Calculated properties

When the reaction Ir(cyclo[CH₂CHCHCHCHCH])(MeCp)* → Ir(MeCp)* + cyclo[CH₂CHCHCHCHCH]* on Ir(100) is calculated with harmonic transition-state theory on rev-vdW-DF2 (remark: this method missed its lab check on barriers; a bond is so stretched that an adsorbate may be little more than its pieces; an adsorbate's ring lies on the surface, and has nearly left its metal; the barrier may be too low, as DFT didn't follow the whole path), the log10 of the forward rate coefficient in s⁻¹ at 200 °C is 8.2, the log10 of the forward rate coefficient in s⁻¹ at 300 °C is 9.0 and the log10 of the forward rate coefficient in s⁻¹ at 400 °C is 9.5.